Formula & Space group & Case & Theory & Remark & Result \\
\hline
φ-AgIn$_2$ & I4/mcm, tetragonal & Ta incorporated on the Ag sublattice, on 1 of 8 sublattice sites & LDA & doubtful: it includes the strain energy of another functional's geometry & ΔE$_{sub}$ 1.4 eV \\
In$_3$Se$_4$ & R$\bar{3}$m, rhombohedral & Ni incorporated on the In sublattice (3-fold site), on 1 of 12 sublattice sites & r2SCAN+rVV10 & - & lattice parameter along the a axis 3.969 Å; lattice constant c 37.88 Å; mean dopant–neighbour distance over the 3 closest atoms 2.482 Å; relative variation of the volume per atom -2.356 % \\